formula  symmetry  case  functional  result
NaSr6Mg23  Fm-3m  (100) surface  DFT (r2SCAN)  surface energy σ 0.61 J m-2
(100) monoclinic Li2BaW2O8 surface  C2/c  -  DFT (r2SCAN)  ionization energy 7.31 eV
(013) triclinic Sc7Ti4N12 surface  P-1  -  DFT (r2SCAN)  work function 2.95 eV
rhombohedral HfZrN2  R-3m  -  DFT (r2SCAN)  logarithmic average phonon frequency ω_log in r2SCAN 25.9 meV; clean-limit London penetration depth 34 nm; coherence length ξ of the defect-free superconductor calculated with the r2SCAN functional 53 nm; spread of SC gap Δ(k) over the FS, r2SCAN 48 %; λep⟨(ħω)²⟩ with the r²SCAN functional 1165 meV²